DFT results

Calculations on the (11-20) surface of MgCd2Sn2Se5 in R3m (6.1-Å-thick slab) with HSE06 (remark: doubtful: it includes the strain energy of another functional's geometry) yield a specific surface energy of 0.5 J m-2.

Calculations on In substituting for Si in orthorhombic Ba2SiO4 in Pnma (1 in 4) with PBEsol yield a substitutional energy of 8.2 eV.

With HISS, we obtain for Cl substituting for Se (8-fold site) in Pd3Se2 in Cmcm (1 in 12) a near-Fermi-level density of states (DOS, window half-width ≈ 0.4 eV) of 0.409 states/eV per atom.

With PBEsol, we obtain for the (100) surface of Zn2CdTe3 in Cmc21 (13.1 Å film) a specific surface energy of 0.3 J m-2.